Q: What does hybrid DFT (HSE06) give for V_O with added Cl near the a-Al2O3/a-InGaZnO4 interface (2.0 Å into the amorphous Al2O3 from interface 1) (remark: one site in one model; not checked against measurements)?
A: The E_bind of Cl (isolated-atom reference, positive = stable against loss of the atom), same charge +1 with and without the atom is 4.04 eV.

Task: estimate the HISS result for V_O with added Cl near the a-HfO2/a-In2O3 interface (2.4 Å into the amorphous In2O3 from interface 1) (remark: one site in one model; a lower structure may be missing; not checked against measurements).
Answer: energy released on binding a free Cl atom, with the Fermi level at the conduction-band minimum of amorphous In2O3 1.70 eV

Task: estimate the hybrid DFT (HSE06) result for V_O with added Cl near the a-SiO2/a-InGaZnO4 interface (0.7 Å into the amorphous InGaZnO4 from interface 2) (remark: one site in one model; not checked against measurements).
Answer: E_bind of Cl (isolated-atom reference, positive = stable against loss of the atom), same charge +1 with and without the atom 3.12 eV

Q: What does HISS give for an O vacancy with added Cl near the interface of amorphous Al2O3 on bixbyite In2O3(001) (4.7 Å into the bixbyite In2O3 from interface 1) (remark: one site in one model; not checked against measurements)?
A: The E_bind of Cl (isolated-atom reference, positive = stable against loss of the atom), same charge +1 with and without the atom is 2.96 eV, the Cl binding energy Eb (vs. free atom, EF at the bixbyite In2O3 VBM, positive = bound) is -0.35 eV, the Eb vs. free Cl atom (EF = Ev + Eg/2 in bixbyite In2O3, > 0 if bound) is 1.43 eV and the binding energy relative to an isolated Cl atom with the Fermi level at the conduction band minimum of bixbyite In2O3 (positive = bound) is 2.80 eV.